First-principles data

When CaFe2PAs [P3m1] (P = 4 GPa) is calculated with DFT-PBE, the D(E) averaged from about 0.2 eV below to about 0.2 eV above E_F is 0.832 states/eV per atom and the highest spin moment of any atom is 1.510 μB.

We ran SCAN on lanthanum zirconate [Fd-3m] (-1.6% [001] uniaxial strain) and found that its directionally averaged hole effective mass (harmonic mean) is 0.834 m₀.

We ran DFT-r2SCAN on InGa2Al3N6 [P3m1] (-1.6% biaxial strain in the (10-10) plane) and found that its static relative permittivity is 9.2.

When CoCu [P-6m2] (+1.6% [11-20] uniaxial strain) is calculated with MEAM (force field), the total energy per atom referenced to zero strain is 1.670 meV/atom and the σ_uniaxial (tensile > 0) is 2.824 GPa.

When ordered Ge1.5Si1.5N4 [Imm2] (under biaxial strain of +1% in the (001) plane) is calculated with DFT-PBE, the directionally averaged hole effective mass (harmonic mean) is 0.759 m₀, the total energy per atom referenced to zero strain is 2.479 meV/atom and the mean in-plane stress (negative in compression) is 4.383 GPa.

We ran DFT-r2SCAN on Ti5MoN6 [C2/m] (-3.6% uniaxial strain along [001]) and found that its length of lattice vector a is 9.608 angstrom, its length of lattice vector b is 4.269 angstrom, its cell length c is 5.803 angstrom, its mass density is 6.138 g/cm3, its mean NN distance is 2.083 angstrom and its d_min(Mo–first shell) is 2.134 angstrom.

We ran DFT-PBEsol on ordered Cd0.25Zn0.75S0.5Te0.5 [Amm2] (atomic ordering with Ima2 symmetry) and found that its energy relative to the ordered Cmm2 structure is 3.118 meV/atom.

We ran GFN1-xTB (tight binding) on ordered ZrS0.5Se1.5 [P-3m1] (P-3m1 configuration, 12% heteroatomic pairs) (remark: doubtful: it relaxed to a cell whose proportions differ from the given one's by over 8%) and found that its energy relative to the ordered P3m1 structure is -0.436 meV/atom.

We ran WC on a nanosheet of WSSe (biaxial strain ε_∥ = -1.5%) and found that its calculated minimum direct band gap is 2.064 eV.

We ran DFT-PBEsol on Al3SbAs2 [Imm2] and found that its mass density is 3.929 g/cm3, its mean NN distance is 2.490 angstrom, its length of lattice vector a is 4.126 angstrom, its length of lattice vector b is 12.38 angstrom, its cell length c is 5.834 angstrom and its mean Sb-site bond distance (CN = 4) is 2.637 angstrom.

When Pd3Bi2Se2 [C2/m] (+2% biaxial strain in the (100) plane) is calculated with rVV10, the D(E) averaged from about 0.4 eV below to about 0.4 eV above E_F is 0.357 states/eV per atom.

When rock-salt NbC [Fm-3m] (on the lattice of NbN) is calculated with DFT-PBE, the D(E) averaged from about 0.2 eV below to about 0.2 eV above E_F is 0.353 states/eV per atom, the Fermi velocity averaged over the Fermi surface is 8.293 10⁵ m/s, the Hill-averaged shear modulus G_H is 225.8 GPa, the polycrystalline Young's modulus (Hill) is 560.1 GPa, the c11 is 791.8 GPa and the c12 is 143.0 GPa. Experimentally, unstrained NbC (Fm-3m) has a shear modulus of 182 GPa and a Young's modulus of 580 GPa. Experimentally, unstrained NbC (rock salt, Fm-3m) has a C11 of 620 GPa (single crystal) and a C12 of 200 GPa (single crystal).

When NiCu3Al3 [Cm] is calculated with DFT (LDA) (remark: doubtful: it includes the strain energy of another functional's geometry), the formation energy from the elements is -0.33 eV/atom.

When elpasolite Rb2NaAlF6 [Fm-3m] is calculated with mBJ, the calculated minimum direct band gap is 10.84 eV.

We ran MACE-MPA-0+D3(BJ) (machine-learned potential) on Hg3Zn3S5Se [P3m1] (+1% biaxial strain in the (0001) plane) and found that its total energy per atom referenced to zero strain is 1.365 meV/atom and its mean in-plane stress (negative in compression) is 0.932 GPa.

When 1T-palladium ditelluride (under biaxial strain of +2.4% in the (0001) plane) is calculated with DFT-PBEsol, the strain along the (0001) plane normal is -2.849 %.